First-principles data

ordered Ga$_{0.5}$Al$_{0.5}$N in #160, S$_\text{N}$ defect (next to 1 Al and 3 Ga), sublattice concentration 1/16 / r2SCAN / lattice parameter a: 3.174 Å / unit cell dimension c: 31.25 Å / average distance from the dopant site to its 4 nearest neighbors: 2.254 Å / relative variation of the volume per atom: 4.245 %
delta-Pd$_2$Al$_3$ in #164, Cd$_\text{Pd}$ defect, sublattice concentration 1/18 / r2SCAN / lattice parameter a: 4.241 Å / unit cell dimension c: 5.166 Å / average distance from the dopant site to its 11 nearest neighbors: 2.791 Å / relative variation of the volume per atom: 1.200 %
Sc$_5$Pt$_4$Zn in #123, Co$_\text{Pt}$ defect (next to 5 Pt, 8 Sc and 1 Zn), sublattice concentration 1/16 / r2SCAN / lattice parameter a: 3.339 Å / unit cell dimension c: 15.93 Å / average distance from the dopant site to its 14 nearest neighbors: 3.016 Å / relative variation of the volume per atom: -0.337 %
V$_3$B$_2$ in #127, Y$_\text{V}$ defect (12-fold site), sublattice concentration 1/18 / PBEsol / lattice parameter a: 5.753 Å / unit cell dimension c: 3.014 Å / average distance from the dopant site to its 12 nearest neighbors: 2.592 Å / relative variation of the volume per atom: 3.752 %
Ca2Ir3PtSi4 in C222, Mn substituting for Ir (4-fold site), 1 in 9 / r2SCAN / lattice parameter a: 5.768 Å / b-axis lattice constant: 5.786 Å / unit cell dimension c: 10.14 Å / average distance from the dopant site to its 4 nearest neighbors: 2.531 Å / relative variation of the volume per atom: 0.625 %
MgCd$_2$ZnTe$_4$ in #5 / r2SCAN / lattice parameter a: 14.36 Å / b-axis lattice constant: 6.432 Å / unit cell dimension c: 12.82 Å
Zr$_3$N$_2$ in #167, Pb$_\text{Zr}$ defect, 8.33% Pb substitution / r2SCAN / lattice parameter a: 5.717 Å / unit cell dimension c: 15.86 Å / average distance from the dopant site to its 4 nearest neighbors: 2.690 Å / relative variation of the volume per atom: 2.915 %
Bi4Si3O12 in I-43d, Hg substituting for Bi, 1 in 8 / r2SCAN / lattice parameter a: 10.27 Å / average distance from the dopant site to its 3 nearest neighbors: 2.335 Å / relative variation of the volume per atom: -1.089 %
Ba2CuGa7 in P4mm / r2SCAN / lattice parameter a: 4.497 Å / unit cell dimension c: 10.81 Å
TaSe2 in P-6m2, Br substituting for Se (site 1 of 4), 1 in 24 / r2SCAN+D3(BJ) / lattice parameter a: 3.447 Å / unit cell dimension c: 25.67 Å / average distance from the dopant site to its 3 nearest neighbors: 2.676 Å / relative variation of the volume per atom: -0.058 %
Ca2LaFeO6 in R-3 / r2SCAN (remark: not the ground state) / lattice parameter a: 5.829 Å / unit cell dimension c: 13.45 Å
Pd9Au2Zn in P4/mmm / r2SCAN / lattice parameter a: 3.948 Å / unit cell dimension c: 11.69 Å
B20 NiSi in #198, Cd$_\text{Ni}$ defect, sublattice concentration 1/16 / r2SCAN / lattice parameter a: 4.529 Å / average distance from the dopant site to its 7 nearest neighbors: 2.628 Å / relative variation of the volume per atom: 4.397 %
Pd2Au3In3 in P31m, Ni substituting for Au, 1 in 9 / r2SCAN / lattice parameter a: 7.180 Å / unit cell dimension c: 3.255 Å / average distance from the dopant site to its 12 nearest neighbors: 2.940 Å / relative variation of the volume per atom: -1.701 %
Ba$_4$ScBi$_3$O$_{12}$ in #229 / r2SCAN / lattice parameter a: 8.571 Å
Sc$_2$Ni$_2$BiSb in #160, Cu$_\text{Ni}$ defect (next to 1 Bi, 3 Sb and 4 Sc), sublattice concentration 1/8 / r2SCAN / lattice parameter a: 4.357 Å / unit cell dimension c: 21.38 Å / average distance from the dopant site to its 8 nearest neighbors: 2.704 Å / relative variation of the volume per atom: 0.733 %
Cd$_4$AlZn$_7$S$_{12}$ in #156, distant pair / r2SCAN / lattice parameter a: 7.819 Å / unit cell dimension c: 19.70 Å / shortest Al–Al distance: 6.935 Å
Sc8C2N3 in C2/m, P substituting for C, 1 in 4 / r2SCAN / lattice parameter a: 11.46 Å / b-axis lattice constant: 6.618 Å / unit cell dimension c: 5.667 Å / average distance from the dopant site to its 6 nearest neighbors: 2.464 Å / relative variation of the volume per atom: 3.520 %
Ca$_2$Mg$_3$In$_2$ in #2 / r2SCAN / lattice parameter a: 4.763 Å / b-axis lattice constant: 6.140 Å / unit cell dimension c: 7.639 Å / ρ: 3.347 g/cm^3 / average nearest-neighbor distance: 3.082 Å / average distance between In and its 10 nearest neighbours: 3.197 Å
La2Pd4Ge3Si in P-4m2 / r2SCAN / lattice parameter a: 4.361 Å / unit cell dimension c: 10.09 Å
kotulskite (PdTe), I$_\text{Te}$ defect, sublattice concentration 1/16 / r2SCAN / lattice parameter a: 4.187 Å / unit cell dimension c: 5.768 Å / average distance from the dopant site to its 6 nearest neighbors: 2.934 Å / relative variation of the volume per atom: 0.767 %
Y$_5$Rh$_2$Pt in #69 / r2SCAN / lattice parameter a: 10.46 Å / b-axis lattice constant: 10.46 Å / unit cell dimension c: 13.90 Å
Sr$_2$ZnTeO$_6$ in #12, In$_\text{Zn}$ defect, sublattice concentration 1/4 / r2SCAN / lattice parameter a: 9.812 Å / b-axis lattice constant: 5.666 Å / unit cell dimension c: 5.722 Å / average distance from the dopant site to its 6 nearest neighbors: 2.129 Å / relative variation of the volume per atom: 3.063 %
Ca$_3$Au$_2$Ga$_7$ in #12, Sc$_\text{Ca}$ defect (16-fold site), sublattice concentration 1/9 / PBEsol / lattice parameter a: 9.545 Å / b-axis lattice constant: 5.508 Å / unit cell dimension c: 9.244 Å / average distance from the dopant site to its 16 nearest neighbors: 3.223 Å / relative variation of the volume per atom: -1.532 %